DFT results

1. Ru(0001) + 1.0 Br nm⁻² (terrace), etch step *Ru + *Br → RuBr(g) (the Ru is an adatom, and takes Br from the terrace), 1.01 nm² cell: transition-state theory on RPBE//r2SCAN+rVV10 (remark: not checked against measurements; a structure isn't fully relaxed; the products lie above the transition state) log10 of the rate coefficient for barrier crossing in s⁻¹ at 25 °C 6.9, log10 of the rate coefficient for barrier crossing in s⁻¹ at 250 °C 9.5, log10 of the rate coefficient for barrier crossing in s⁻¹ at 600 °C 10.8
2. otherwise H-covered Si0.25Ge0.75(001)-2×1, reaction Cl* + H* → HCl(g) (recombinative desorption) at the two atoms of one dimer (Si-Cl and Si-H), 2.51 nm² cell: transition-state theory on rev-vdW-DF2//r2SCAN+rVV10 (remark: r2SCAN+rVV10 missed its lab check on barriers; one random arrangement of the alloy; the products lie above the transition state) log10 of the rate coefficient for crossing the barrier, in s⁻¹, at 300 °C -7.5, log10 of the rate coefficient for crossing the barrier, in s⁻¹, at 400 °C -4.3, log10 of the rate coefficient for crossing the barrier, in s⁻¹, at 500 °C -1.9
3. otherwise H-passivated Ge(001)-2×1 surface, reaction AsH2C(CH3)3(g) → AsHC(CH3)3* + H* (dissociative adsorption) at the two atoms of one dimer (bare Ge and bare Ge), 2.56 nm² cell: transition-state theory on r2SCAN+rVV10 (remark: this method missed its lab check on barriers) lg(k/s⁻¹), adsorbed state → TS, at 300 °C 7.9, lg(k/s⁻¹), adsorbed state → TS, at 400 °C 8.7, lg(k/s⁻¹), adsorbed state → TS, at 500 °C 9.2
4. hydroxylated monoclinic ZrO2(-111) with 4.5 bridging OH/nm², reaction O-H* + (O)2Zr(C5H5)(NMe2)* → (O)3Zr(C5H5)* + HNMe2 (later ligand exchange; following O-H* + ZrCp(NMe2)3 → O-Zr(C5H5)(NMe2)2* + HNMe2 and then O-H* + O-Zr(C5H5)(NMe2)2* → (O)2Zr(C5H5)(NMe2)* + HNMe2; the grafted Zr is bonded to three O of the surface), 1.33 nm² cell: transition-state theory on rev-vdW-DF2//r2SCAN+rVV10 (remark: r2SCAN+rVV10 missed its lab check on barriers; the products lie above the transition state) log10 of the rate coefficient for crossing the barrier, in s⁻¹, at 100 °C 0.3, log10 of the rate coefficient for crossing the barrier, in s⁻¹, at 200 °C 2.9, log10 of the rate coefficient for crossing the barrier, in s⁻¹, at 300 °C 4.7, log10 of the rate coefficient for crossing the barrier, in s⁻¹, at 400 °C 5.9
5. a-SiO2 with 4.1 OH/nm², reaction O-H* + O-InMe2* → (O)2InMe* + CH4 (later ligand exchange; following O-H* + InMe3 → O-InMe2* + CH4; the grafted In is bonded to one O of the surface), 1.45 nm² cell: transition-state theory on HSE06-D3(BJ)//r2SCAN+rVV10 (remark: r2SCAN+rVV10 missed its lab check on barriers; one patch of a glass that a learned potential made) log10 of the rate coefficient for crossing the barrier, in s⁻¹, at 100 °C -0.7, log10 of the rate coefficient for crossing the barrier, in s⁻¹, at 200 °C 2.1, log10 of the rate coefficient for crossing the barrier, in s⁻¹, at 300 °C 3.9, log10 of the rate coefficient for crossing the barrier, in s⁻¹, at 400 °C 5.2
6. Si(100) 2×1 with both atoms of every dimer bearing one H, etch step (*Si)2(*SiH)SiH + H2O(g) + H2O(g) → (*Si)(*SiH)SiH(OH) + *SiH + H2O(g) (H2O breaking the Si-Si back bond, with a second H2O as the proton's relay), 1.18 nm² cell: transition-state theory on r2SCAN+rVV10 (remark: this method missed its lab check on barriers) log10 of the rate coefficient in s⁻¹ for crossing the activation barrier from the adsorbed state, 25 °C -14.7, log10 of the rate coefficient in s⁻¹ for crossing the activation barrier from the adsorbed state, 250 °C -4.1, log10 of the rate coefficient in s⁻¹ for crossing the activation barrier from the adsorbed state, 600 °C 1.5
7. amorphous Si3N4 with 4.3 NH2 and 4.3 NH per nm², etch step (*N)3Si(NH2) + HF(g) + H2O(g) → (*N)2SiF(NH2) + *NH + H2O(g) (HF breaking the Si-N back bond, with H2O as the proton's relay), at the Si that starts bonded to N at 1.72, N at 1.75, N at 1.77 and N at 1.77 Å, whose 1.77 Å bond breaks, 1.16 nm² cell: transition-state theory on HSE06-D3(BJ)//r2SCAN+rVV10 with a CCSD(T) cluster correction (remark: r2SCAN+rVV10 missed its lab check on barriers; a lower path may exist; its edge-sharing tetrahedra may be unusually reactive; one patch of a glass that a learned potential made; one site of one small amorphous model; the surface is metastable, as it has a lower form) log₁₀[k(25 °C)/s⁻¹] for reaction from the adsorbed complex -16.5, log₁₀[k(250 °C)/s⁻¹] for reaction from the adsorbed complex -3.6, log₁₀[k(600 °C)/s⁻¹] for reaction from the adsorbed complex 3.2
8. otherwise H-passivated Si(001)-2×1 surface, reaction Si3H8(g) → SiH(SiH3)2* + H* (dissociative adsorption) at the two atoms of one dimer (bare Ge and bare Ge), 2.36 nm² cell: transition-state theory on ωB97M-V//r2SCAN+rVV10 (remark: r2SCAN+rVV10 missed its lab check on barriers) lg(k/s⁻¹), adsorbed state → TS, at 800 °C 9.1, lg(k/s⁻¹), adsorbed state → TS, at 1000 °C 9.6
9. clean Si(001)-(2×1) with a top layer of Sb, reaction Si (adatom) + Sb (top layer) → Si (top layer) + Sb (adatom) (an adatom's exchange into the top layer), 2.36 nm² cell: transition-state theory on r2SCAN+rVV10 (remark: not checked against measurements) log10 of the rate coefficient for crossing the barrier, in s⁻¹, at 400 °C 7.4, log10 of the rate coefficient for crossing the barrier, in s⁻¹, at 600 °C 8.6, log10 of the rate coefficient for crossing the barrier, in s⁻¹, at 800 °C 9.3, log10 of the rate coefficient for crossing the barrier, in s⁻¹, at 1000 °C 9.8
10. stepped (000-1) surface of 4H-SiC (bilayer step height), all other surface sites capped by H, reaction C2H5* → H* + C2H4(g) (β-hydride elimination; the group's β H atom goes to the Si atom that bore the alkyl) at two neighbouring atoms of a step's edge (Si-C2H5 and Si-H), 2.62 nm² cell: transition-state theory on RPBE//r2SCAN+rVV10 (remark: not checked against measurements) log10 of the rate coefficient for crossing the barrier, in s⁻¹, at 1100 °C 2.4, log10 of the rate coefficient for crossing the barrier, in s⁻¹, at 1350 °C 4.2, log10 of the rate coefficient for crossing the barrier, in s⁻¹, at 1600 °C 5.4
11. InP(100)-(2×2), ending in P dimers with one H each, etch step *In + *PH + HF(g) + H2O(g) → *In-F + *PH-H + H2O(g) (HF splitting its H-F bond over In and PH, with H2O as the proton's relay), 1.39 nm² cell: transition-state theory on rev-vdW-DF2//r2SCAN+rVV10 (remark: not checked against measurements) log10 of the rate coefficient in s⁻¹ for crossing the activation barrier from the adsorbed state, 25 °C 0.7, log10 of the rate coefficient in s⁻¹ for crossing the activation barrier from the adsorbed state, 250 °C 5.3, log10 of the rate coefficient in s⁻¹ for crossing the activation barrier from the adsorbed state, 600 °C 7.8
12. clean InP(110), reaction Si (adatom) + In (top layer) → Si (top layer) + In (adatom) (an adatom's exchange into the top layer), 1.47 nm² cell: transition-state theory on r2SCAN+rVV10 (remark: not checked against measurements) log10 of the rate coefficient for crossing the barrier, in s⁻¹, at 400 °C 8.9, log10 of the rate coefficient for crossing the barrier, in s⁻¹, at 550 °C 9.6, log10 of the rate coefficient for crossing the barrier, in s⁻¹, at 700 °C 10.1
13. otherwise pristine GaAs(001)-(2×4)β2, reaction Ga(CH3)2* → GaCH3* + CH3* (decomposition of an adsorbed fragment; the group's CH3 moves to a surface Ga atom that is two bonds from its site, and its Ga atom bonds to a surface As atom that is bonded to its site) at a threefold atom at the trench's edge and the dimer atom that it bears (Ga-CH3 and As-Ga(CH3)2), 2.55 nm² cell: transition-state theory on ωB97M-V//r2SCAN+rVV10 (remark: r2SCAN+rVV10 missed its lab check on barriers; the surface rearranged as it relaxed) log10 of the rate coefficient for crossing the barrier, in s⁻¹, at 400 °C 2.8, log10 of the rate coefficient for crossing the barrier, in s⁻¹, at 550 °C 4.6, log10 of the rate coefficient for crossing the barrier, in s⁻¹, at 700 °C 5.8
14. Al(111) + 0.9 Cl nm⁻² (terrace), etch step *AlCl2 + *Cl → AlCl3(g) (the Al is an adatom, and takes Cl from the terrace), 1.10 nm² cell: transition-state theory on rev-vdW-DF2//r2SCAN+rVV10 (remark: not checked against measurements; the products lie above the transition state) log10 of the rate coefficient for barrier crossing in s⁻¹ at 25 °C 11.4, log10 of the rate coefficient for barrier crossing in s⁻¹ at 250 °C 11.9, log10 of the rate coefficient for barrier crossing in s⁻¹ at 600 °C 12.1
15. clean Si(001)-2×1 with a single Sn atom immediately beneath the site, reaction PH3(g) → PH2* + H* (dissociative adsorption) at the two atoms of one dimer (bare Si and bare Si), 2.36 nm² cell: transition-state theory on RPBE//r2SCAN+rVV10 (remark: r2SCAN+rVV10 missed its lab check on barriers; the adsorbed state is at another site) lg(k/s⁻¹), adsorbed state → TS, at 400 °C 7.8, lg(k/s⁻¹), adsorbed state → TS, at 600 °C 8.9, lg(k/s⁻¹), adsorbed state → TS, at 800 °C 9.5, lg(k/s⁻¹), adsorbed state → TS, at 1000 °C 10.0
16. Nb(110) + 4.9 Cl nm⁻² (terrace), etch step *NbOCl2 + *Cl → NbOCl3(g) (the Nb is an adatom, and takes Cl from the terrace), 1.23 nm² cell: transition-state theory on rev-vdW-DF2//r2SCAN+rVV10 (remark: not checked against measurements; the initial surface has a lower form; the products lie above the transition state) log10 of the rate coefficient for barrier crossing in s⁻¹ at 25 °C 10.4, log10 of the rate coefficient for barrier crossing in s⁻¹ at 250 °C 11.3, log10 of the rate coefficient for barrier crossing in s⁻¹ at 600 °C 11.8